DFT-HSE06 gives BaSr2Mg (P4/mmm) a formation energy of 0.0 eV/atom.
DFT-PBEsol gives PbZn3S2Te2 (R3m) a formation energy of -0.4 eV/atom.
DFT-HSE06 predicts that HfTiNb8 (Cmmm) has a formation energy of 0.1 eV/atom.
DFT-r2SCAN predicts that WSi2C3 (P6_3mc) has a formation energy of 0.1 eV/atom.
DFT-r2SCAN gives LiInGeF6 (P312) a formation energy of -2.6 eV/atom.
DFT-HSE06 predicts that LaAg2Zn intermetallic (R-3m) has a formation energy of -0.2 eV/atom.
RPA@r²SCAN gives the yttrium indium aluminum nitride YIn2AlN4 (Pmm2) a formation energy of -0.7 eV/atom.
DFT-PBEsol gives Zr3RhNi2 intermetallic (P4/mmm) a formation energy of -0.5 eV/atom.
DFT-HSE06 predicts that ZnCd2Al3Bi3Te3 (Cm) has a formation energy of -0.3 eV/atom.
SevenNet-0 (machine-learned potential) gives MnCu2Ga intermetallic (P4/mmm) (remark: not the ground state) a formation energy of -0.1 eV/atom.
MACE-MPA-0 (machine-learned potential) predicts that HfTiMoPt intermetallic (P4mm) has a formation energy of -0.6 eV/atom.
OFR2 gives the strontium calcium silicide SrCaSi (F-43m) a formation energy of -0.4 eV/atom.
DFT-r2SCAN predicts that the yttrium scandium aluminum nitride YScAl2N4 (R3m) has a formation energy of -1.6 eV/atom.
WC gives CuAu-type InMg (remark: doubtful: it includes the strain energy of another functional's geometry) a formation energy of -0.1 eV/atom.
MACE-MPA-0 (machine-learned potential) gives the hafnium vanadium nitride Hf3VN4 (P-6m2) a formation energy of -1.5 eV/atom.
DFT (LDA) gives the cesium barium thallium iodide CsBa2TlI6 (R3) (remark: doubtful: it includes the strain energy of another functional's geometry) a formation energy of -1.7 eV/atom.
MS0 predicts that HfZrN2O (I4mm) has a formation energy of -2.3 eV/atom.
DFT-PBEsol predicts that the cesium sodium gallium chloride Cs2NaGaCl6 (Fm-3m) has a formation energy of -1.7 eV/atom.
PET-MAD-S 1.6 (machine-learned potential) gives In2AlP2As (P-3m1) a formation energy of -0.2 eV/atom.
DFT-HSE06 predicts that the tantalum platinum nitride Ta3PtN (Pm-3m) has a formation energy of -0.8 eV/atom.
PET-OMat-S (machine-learned potential) gives NbPdGeSi (Pmn2_1) a formation energy of -0.3 eV/atom.
PBEsol+D3(BJ) gives the copper lead antimonide CuPbSb (P2_13) a formation energy of 0.1 eV/atom.
DFT-PBEsol gives K2YO6I (Fm-3m) a formation energy of -1.9 eV/atom.
DFT-PBEsol predicts that Rb2Li2CaZnSe4 (C222) has a formation energy of -1.2 eV/atom.